Simulation summary

In2Pd4Zr3 [P-3m1, trigonal], at a pressure of 3 GPa by HISS -> volume 17.9 Å^3/atom